Crystal; Space group; Functional; Remark; Result
CaLa2Te4; I-42d; r2SCAN+rVV10; -; "aa component of the lattice thermal conductivity tensor at room temperature (BTE with r2SCAN force constants) 0.98 W/mK; κL along b at room temperature (r2SCAN, phonon BTE) 0.98 W/mK; c-axis κ_lat at room temperature from first-principles Boltzmann transport (r²SCAN) 1.00 W/mK; phonon mean-free-path at a normalised accumulated thermal conductivity of 0.5 at room temperature (Peierls–Boltzmann equation, r²SCAN) 9.1 nm; direction-averaged phonon thermal conductivity of the isotopically pure crystal at room temperature from the Boltzmann transport equation with r2SCAN 0.99 W/mK; four-phonon scattering fraction for heat-carrying modes at room temperature from the Boltzmann transport equation with r2SCAN 12.8 %"
Zn3SeS2; Cc; r2SCAN; -; "aa component of the lattice thermal conductivity tensor at room temperature (BTE with r2SCAN force constants) 18.84 W/mK; κL along b at room temperature (r2SCAN, phonon BTE) 16.36 W/mK; c-axis κ_lat at room temperature from first-principles Boltzmann transport (r²SCAN) 18.95 W/mK; phonon mean-free-path at a normalised accumulated thermal conductivity of 0.5 at room temperature (Peierls–Boltzmann equation, r²SCAN) 212.6 nm; direction-averaged phonon thermal conductivity of the isotopically pure crystal at room temperature from the Boltzmann transport equation with r2SCAN 18.80 W/mK; four-phonon scattering fraction for heat-carrying modes at room temperature from the Boltzmann transport equation with r2SCAN 14.9 %"
Zr3GeO8; P-43m; r2SCAN; -; "aa component of the lattice thermal conductivity tensor at room temperature (BTE with r2SCAN force constants) 7.65 W/mK; κL along b at room temperature (r2SCAN, phonon BTE) 7.65 W/mK; c-axis κ_lat at room temperature from first-principles Boltzmann transport (r²SCAN) 7.65 W/mK; phonon mean-free-path at a normalised accumulated thermal conductivity of 0.5 at room temperature (Peierls–Boltzmann equation, r²SCAN) 25.1 nm; direction-averaged phonon thermal conductivity of the isotopically pure crystal at room temperature from the Boltzmann transport equation with r2SCAN 7.74 W/mK; four-phonon scattering fraction for heat-carrying modes at room temperature from the Boltzmann transport equation with r2SCAN 3.7 %"
Na2ZnS2; Ibam; r2SCAN; -; "aa component of the lattice thermal conductivity tensor at room temperature (BTE with r2SCAN force constants) 1.75 W/mK; κL along b at room temperature (r2SCAN, phonon BTE) 1.19 W/mK; c-axis κ_lat at room temperature from first-principles Boltzmann transport (r²SCAN) 1.22 W/mK; phonon mean-free-path at a normalised accumulated thermal conductivity of 0.5 at room temperature (Peierls–Boltzmann equation, r²SCAN) 11.6 nm; direction-averaged phonon thermal conductivity of the isotopically pure crystal at room temperature from the Boltzmann transport equation with r2SCAN 1.39 W/mK; four-phonon scattering fraction for heat-carrying modes at room temperature from the Boltzmann transport equation with r2SCAN 20.5 %"
chalcopyrite AgAlTe2; -; r2SCAN; -; "aa component of the lattice thermal conductivity tensor at room temperature (BTE with r2SCAN force constants) 1.65 W/mK; κL along b at room temperature (r2SCAN, phonon BTE) 1.65 W/mK; c-axis κ_lat at room temperature from first-principles Boltzmann transport (r²SCAN) 1.58 W/mK; phonon mean-free-path at a normalised accumulated thermal conductivity of 0.5 at room temperature (Peierls–Boltzmann equation, r²SCAN) 67.2 nm; direction-averaged phonon thermal conductivity of the isotopically pure crystal at room temperature from the Boltzmann transport equation with r2SCAN 1.63 W/mK; four-phonon scattering fraction for heat-carrying modes at room temperature from the Boltzmann transport equation with r2SCAN 24.0 %"
PtSnSe; P213; r2SCAN; -; "aa component of the lattice thermal conductivity tensor at room temperature (BTE with r2SCAN force constants) 10.08 W/mK; κL along b at room temperature (r2SCAN, phonon BTE) 10.08 W/mK; c-axis κ_lat at room temperature from first-principles Boltzmann transport (r²SCAN) 10.08 W/mK; phonon mean-free-path at a normalised accumulated thermal conductivity of 0.5 at room temperature (Peierls–Boltzmann equation, r²SCAN) 129.1 nm; direction-averaged phonon thermal conductivity of the isotopically pure crystal at room temperature from the Boltzmann transport equation with r2SCAN 10.27 W/mK; four-phonon scattering fraction for heat-carrying modes at room temperature from the Boltzmann transport equation with r2SCAN 2.8 %"
Mg2OTe; Pmmn; r2SCAN; -; "aa component of the lattice thermal conductivity tensor at room temperature (BTE with r2SCAN force constants) 4.48 W/mK; κL along b at room temperature (r2SCAN, phonon BTE) 5.89 W/mK; c-axis κ_lat at room temperature from first-principles Boltzmann transport (r²SCAN) 2.85 W/mK; phonon mean-free-path at a normalised accumulated thermal conductivity of 0.5 at room temperature (Peierls–Boltzmann equation, r²SCAN) 8.2 nm; direction-averaged phonon thermal conductivity of the isotopically pure crystal at room temperature from the Boltzmann transport equation with r2SCAN 4.49 W/mK; four-phonon scattering fraction for heat-carrying modes at room temperature from the Boltzmann transport equation with r2SCAN 14.5 %"
K2Te3; Pnma; r2SCAN+rVV10; -; "aa component of the lattice thermal conductivity tensor at room temperature (BTE with r2SCAN force constants) 0.56 W/mK; κL along b at room temperature (r2SCAN, phonon BTE) 0.53 W/mK; c-axis κ_lat at room temperature from first-principles Boltzmann transport (r²SCAN) 0.53 W/mK; phonon mean-free-path at a normalised accumulated thermal conductivity of 0.5 at room temperature (Peierls–Boltzmann equation, r²SCAN) 12.3 nm; direction-averaged phonon thermal conductivity of the isotopically pure crystal at room temperature from the Boltzmann transport equation with r2SCAN 0.54 W/mK; four-phonon scattering fraction for heat-carrying modes at room temperature from the Boltzmann transport equation with r2SCAN 11.0 %"
CaAg2GeS4; P-42m; r2SCAN; -; "aa component of the lattice thermal conductivity tensor at room temperature (BTE with r2SCAN force constants) 0.79 W/mK; κL along b at room temperature (r2SCAN, phonon BTE) 0.79 W/mK; c-axis κ_lat at room temperature from first-principles Boltzmann transport (r²SCAN) 0.58 W/mK; phonon mean-free-path at a normalised accumulated thermal conductivity of 0.5 at room temperature (Peierls–Boltzmann equation, r²SCAN) 2.6 nm; direction-averaged phonon thermal conductivity of the isotopically pure crystal at room temperature from the Boltzmann transport equation with r2SCAN 0.73 W/mK; four-phonon scattering fraction for heat-carrying modes at room temperature from the Boltzmann transport equation with r2SCAN 28.4 %"
BaCaMgP2; Cmc2_1; r2SCAN; -; "aa component of the lattice thermal conductivity tensor at room temperature (BTE with r2SCAN force constants) 3.64 W/mK; κL along b at room temperature (r2SCAN, phonon BTE) 2.05 W/mK; c-axis κ_lat at room temperature from first-principles Boltzmann transport (r²SCAN) 2.60 W/mK; phonon mean-free-path at a normalised accumulated thermal conductivity of 0.5 at room temperature (Peierls–Boltzmann equation, r²SCAN) 33.7 nm; direction-averaged phonon thermal conductivity of the isotopically pure crystal at room temperature from the Boltzmann transport equation with r2SCAN 2.80 W/mK; four-phonon scattering fraction for heat-carrying modes at room temperature from the Boltzmann transport equation with r2SCAN 5.3 %"
La6MoO12; R-3; r2SCAN; -; "aa component of the lattice thermal conductivity tensor at room temperature (BTE with r2SCAN force constants) 2.81 W/mK; κL along b at room temperature (r2SCAN, phonon BTE) 2.81 W/mK; c-axis κ_lat at room temperature from first-principles Boltzmann transport (r²SCAN) 3.69 W/mK; phonon mean-free-path at a normalised accumulated thermal conductivity of 0.5 at room temperature (Peierls–Boltzmann equation, r²SCAN) 42.4 nm; direction-averaged phonon thermal conductivity of the isotopically pure crystal at room temperature from the Boltzmann transport equation with r2SCAN 3.11 W/mK; four-phonon scattering fraction for heat-carrying modes at room temperature from the Boltzmann transport equation with r2SCAN 5.5 %"
LuAuO2; P63/mmc; r2SCAN; -; "aa component of the lattice thermal conductivity tensor at room temperature (BTE with r2SCAN force constants) 10.46 W/mK; κL along b at room temperature (r2SCAN, phonon BTE) 10.46 W/mK; c-axis κ_lat at room temperature from first-principles Boltzmann transport (r²SCAN) 9.07 W/mK; phonon mean-free-path at a normalised accumulated thermal conductivity of 0.5 at room temperature (Peierls–Boltzmann equation, r²SCAN) 67.9 nm; direction-averaged phonon thermal conductivity of the isotopically pure crystal at room temperature from the Boltzmann transport equation with r2SCAN 10.01 W/mK; four-phonon scattering fraction for heat-carrying modes at room temperature from the Boltzmann transport equation with r2SCAN 14.4 %"
α-SrSiO3; C2/c; r2SCAN; -; "aa component of the lattice thermal conductivity tensor at room temperature (BTE with r2SCAN force constants) 2.66 W/mK; κL along b at room temperature (r2SCAN, phonon BTE) 2.65 W/mK; c-axis κ_lat at room temperature from first-principles Boltzmann transport (r²SCAN) 3.40 W/mK; phonon mean-free-path at a normalised accumulated thermal conductivity of 0.5 at room temperature (Peierls–Boltzmann equation, r²SCAN) 31.8 nm; direction-averaged phonon thermal conductivity of the isotopically pure crystal at room temperature from the Boltzmann transport equation with r2SCAN 3.01 W/mK; four-phonon scattering fraction for heat-carrying modes at room temperature from the Boltzmann transport equation with r2SCAN 7.5 %"
LaBiO3; R3c; r2SCAN; -; "aa component of the lattice thermal conductivity tensor at room temperature (BTE with r2SCAN force constants) 2.70 W/mK; κL along b at room temperature (r2SCAN, phonon BTE) 2.70 W/mK; c-axis κ_lat at room temperature from first-principles Boltzmann transport (r²SCAN) 2.36 W/mK; phonon mean-free-path at a normalised accumulated thermal conductivity of 0.5 at room temperature (Peierls–Boltzmann equation, r²SCAN) 17.2 nm; direction-averaged phonon thermal conductivity of the isotopically pure crystal at room temperature from the Boltzmann transport equation with r2SCAN 2.59 W/mK; four-phonon scattering fraction for heat-carrying modes at room temperature from the Boltzmann transport equation with r2SCAN 9.5 %"
Ba4In2O; I41/amd; r2SCAN; "without scattering by electrons; metallic, and in good metals electrons carry most of the heat; the lattice part leaves out scattering by electrons, so may be too high"; "aa component of the lattice thermal conductivity tensor at room temperature (BTE with r2SCAN force constants) 0.72 W/mK; κL along b at room temperature (r2SCAN, phonon BTE) 0.72 W/mK; c-axis κ_lat at room temperature from first-principles Boltzmann transport (r²SCAN) 0.48 W/mK; direction-averaged phonon thermal conductivity of the isotopically pure crystal at room temperature from the Boltzmann transport equation with r2SCAN 0.64 W/mK; phonon thermal conductivity κph in the direction where it is highest, from the Boltzmann equation with r2SCAN at room temperature 0.72 W/mK"
K2HgSnSe4; I-42m; r2SCAN+rVV10; -; "aa component of the lattice thermal conductivity tensor at room temperature (BTE with r2SCAN force constants) 0.57 W/mK; κL along b at room temperature (r2SCAN, phonon BTE) 0.57 W/mK; c-axis κ_lat at room temperature from first-principles Boltzmann transport (r²SCAN) 1.28 W/mK; phonon mean-free-path at a normalised accumulated thermal conductivity of 0.5 at room temperature (Peierls–Boltzmann equation, r²SCAN) 10.3 nm; direction-averaged phonon thermal conductivity of the isotopically pure crystal at room temperature from the Boltzmann transport equation with r2SCAN 0.81 W/mK; four-phonon scattering fraction for heat-carrying modes at room temperature from the Boltzmann transport equation with r2SCAN 14.3 %"